DFT results

gas-phase dissociative electron attachment e⁻ + TiCp(OMe)2 → Ti(OMe)2⁻ + Cp
functional: PBE0-D3(BJ)//ωB97X-D3(BJ)
remark: not checked against measurements
minimum energy thermochemically required for the reaction at 0 K: 3.58 eV

the gas-phase dissociative ionization e⁻ + Ge(SiH3)4 → Ge(SiH3)3 + SiH3⁺ + 2 e⁻
functional: ωB97M-V//ωB97X-D3(BJ)
remark: not checked against measurements
minimum energy thermochemically required for the reaction at 0 K: 10.96 eV

the gas-phase dissociative electron attachment e⁻ + GeCl3(OSiMe3) → GeCl3 + OSiMe3⁻
functional: ωB97M-V//ωB97X-D3(BJ)
remark: not checked against measurements
minimum energy thermochemically required for the reaction at 0 K: 1.50 eV

the gas-phase dissociative electron attachment e⁻ + IrMe(CO)4 → Ir(CO)4⁻ + CH3
functional: r2SCAN-D4//ωB97X-D3(BJ)
remark: not checked against measurements
minimum energy thermochemically required for the reaction at 0 K: -0.98 eV

the gas-phase dissociative electron attachment e⁻ + InCl2(Me-amd) → InCl(Me-amd)⁻ + Cl, Me-amd: N,N'-dimethylacetamidinato
functional: ωB97M-V//ωB97X-D3(BJ)
remark: not checked against measurements
minimum energy thermochemically required for the reaction at 0 K: 1.83 eV

the gas-phase dissociative electron attachment e⁻ + TaH2Cl2 → TaH2Cl⁻ + Cl
functional: B2GP-PLYP-D3(BJ)//ωB97X-D3(BJ)
remark: not checked against measurements; a ground state's spin is unsure
minimum energy thermochemically required for the reaction at 0 K: 4.13 eV

gas-phase dissociative ionization e⁻ + ReO(OMe) → ReO⁺ + OCH3 + 2 e⁻
functional: CCSD(T)//ωB97X-D3(BJ)
remark: not checked against measurements; some of this molecule's thresholds have a large triples correction; a ground state's spin is unsure
minimum energy thermochemically required for the reaction at 0 K: 13.09 eV

the gas-phase dissociative ionization e⁻ + CrBr → Cr⁺ + Br + 2 e⁻
functional: B2GP-PLYP-D3(BJ)//ωB97X-D3(BJ)
remark: not checked against measurements; includes a large, rough spin-orbit shift
minimum energy thermochemically required for the reaction at 0 K: 10.09 eV

gas-phase dissociative electron attachment e⁻ + HfCl(OMe)3 → HfCl(OMe)2⁻ + OCH3
functional: ωB97M-V//ωB97X-D3(BJ)
remark: not checked against measurements
minimum energy thermochemically required for the reaction at 0 K: 4.53 eV

gas-phase dissociative ionization e⁻ + AlMe3(OH2) → AlMe3⁺ + H2O + 2 e⁻
functional: PBE0-D3(BJ)//ωB97X-D3(BJ)
remark: not checked against measurements
minimum energy thermochemically required for the reaction at 0 K: 9.39 eV

gas-phase ion-pair dissociation e⁻ + ZrBr2 → ZrBr⁺ + Br⁻ + e⁻
functional: CCSD(T)//ωB97X-D3(BJ)
remark: not checked against measurements
minimum energy thermochemically required for the reaction at 0 K: 7.97 eV

gas-phase dissociative electron attachment e⁻ + C6H5I → C6H4I (SMILES Ic1[c]cccc1) + H⁻, parent molecule: iodobenzene
functional: r2SCAN-D4//ωB97X-D3(BJ)
remark: not checked against measurements
minimum energy thermochemically required for the reaction at 0 K: 3.90 eV

the gas-phase dissociative electron attachment e⁻ + CClBr → CBr⁻ + Cl
functional: r2SCAN-D4//ωB97X-D3(BJ)
remark: not checked against measurements
minimum energy thermochemically required for the reaction at 0 K: 1.80 eV

the gas-phase dissociative electron attachment e⁻ + Ga(MeCp)Me2 → GaMe2 + MeCp⁻
functional: PBE0-D3(BJ)//ωB97X-D3(BJ)
remark: not checked against measurements
minimum energy thermochemically required for the reaction at 0 K: 1.29 eV

the gas-phase dissociative electron attachment e⁻ + ZrClBr3 → ZrBr3⁻ + Cl
functional: B2GP-PLYP-D3(BJ)//ωB97X-D3(BJ)
remark: not checked against measurements; a ground state's spin is unsure
minimum energy thermochemically required for the reaction at 0 K: 3.53 eV

the gas-phase dissociative ionization e⁻ + PHCl2 → PHCl⁺ + Cl + 2 e⁻
functional: B2GP-PLYP-D3(BJ)//ωB97X-D3(BJ)
remark: not checked against measurements
minimum energy thermochemically required for the reaction at 0 K: 12.30 eV

gas-phase dissociative electron attachment e⁻ + ScCl2(SMe) → ScCl(SMe) + Cl⁻
functional: ωB97M-V//ωB97X-D3(BJ)
remark: not checked against measurements; unsure, as CCSD(T) disagrees
minimum energy thermochemically required for the reaction at 0 K: 1.65 eV

gas-phase dissociative ionization e⁻ + EtC≡CEt → CH3CH2CCCH2⁺ + CH3 + 2 e⁻, parent molecule: 3-hexyne
functional: B2GP-PLYP-D3(BJ)//ωB97X-D3(BJ)
remark: this method's mean absolute error is over its lab check's limit
minimum energy thermochemically required for the reaction at 0 K: 10.89 eV

dissociative attachment of a free electron to Si2H5Cl (gas phase, products SiH2ClSiH2⁻ and H), parent molecule: chlorodisilane
functional: r2SCAN-D4//ωB97X-D3(BJ)
remark: not checked against measurements
minimum energy thermochemically required for the reaction at 0 K: 1.48 eV

gas-phase ion-pair dissociation e⁻ + SiF(NH2)2 → Si(NH2)2⁺ + F⁻ + e⁻
functional: ωB97M-V//ωB97X-D3(BJ)
remark: not checked against measurements
minimum energy thermochemically required for the reaction at 0 K: 9.34 eV

the gas-phase dissociative electron attachment e⁻ + GeCl(NH2)3 → GeCl(NH2)2⁻ + NH2
functional: PBE0-D3(BJ)//ωB97X-D3(BJ)
remark: not checked against measurements
minimum energy thermochemically required for the reaction at 0 K: 1.25 eV

gas-phase ion-pair formation e⁻ + HfCp2(OMe)2 → HfCp(OMe)2⁺ + Cp⁻ + e⁻
functional: PBE0-D3(BJ)//ωB97X-D3(BJ)
remark: not checked against measurements
minimum energy thermochemically required for the reaction at 0 K: 7.43 eV

fragmentation of gaseous Hf(NH2)4 into Hf(NH2)3 and NH2⁻ upon electron capture
functional: PBE0-D3(BJ)//ωB97X-D3(BJ)
remark: not checked against measurements
minimum energy thermochemically required for the reaction at 0 K: 3.87 eV

gas-phase reaction e + CF3CHO → CF2CHO + F⁺ + 2e, parent molecule: trifluoroacetaldehyde
functional: CCSD(T)//ωB97X-D3(BJ)
minimum energy thermochemically required for the reaction at 0 K: 22.25 eV

gas-phase ion-pair formation e⁻ + CrCp → Cr⁺ + Cp⁻ + e⁻
functional: B2GP-PLYP-D3(BJ)//ωB97X-D3(BJ)
remark: not checked against measurements
minimum energy thermochemically required for the reaction at 0 K: 7.45 eV

gas-phase reaction e + CHF2I → CF2I + H⁺ + 2e
functional: r2SCAN-D4//ωB97X-D3(BJ)
minimum energy thermochemically required for the reaction at 0 K: 17.54 eV

dissociative attachment of a free electron to TiHCl3 (gas phase, products TiCl3⁻ and H)
functional: ωB97M-V//ωB97X-D3(BJ)
remark: not checked against measurements; unsure, as CCSD(T) disagrees
minimum energy thermochemically required for the reaction at 0 K: -0.16 eV

gas-phase dissociative electron attachment e⁻ + SnH2(iPr) → SnH2⁻ + iPr
functional: r2SCAN-D4//ωB97X-D3(BJ)
remark: not checked against measurements
minimum energy thermochemically required for the reaction at 0 K: -0.01 eV

gas-phase dissociative ionization e⁻ + AlHPh → AlPh⁺ + H + 2 e⁻
functional: CCSD(T)//ωB97X-D3(BJ)
remark: not checked against measurements
minimum energy thermochemically required for the reaction at 0 K: 9.64 eV

gas-phase ion-pair dissociation e⁻ + SiF2(OSiH3) → SiF(OSiH3)⁺ + F⁻ + e⁻
functional: PBE0-D3(BJ)//ωB97X-D3(BJ)
remark: not checked against measurements
minimum energy thermochemically required for the reaction at 0 K: 10.70 eV

the gas-phase dissociative ionization e⁻ + B(NMe2) → B + NMe2⁺ + 2 e⁻
functional: PBE0-D3(BJ)//ωB97X-D3(BJ)
remark: not checked against measurements; a ground state's spin is unsure; the ion is taken intact, though it has a lower isomer
minimum energy thermochemically required for the reaction at 0 K: 13.79 eV

gas-phase ion-pair formation e⁻ + GaMe2(NCO) → GaMe2⁺ + NCO⁻ + e⁻
functional: ωB97M-V//ωB97X-D3(BJ)
remark: not checked against measurements
minimum energy thermochemically required for the reaction at 0 K: 7.07 eV